Sc6Ga2O (Fm-3m) | r2SCAN | net magnetic moment μ: 0.41 μ_B/atom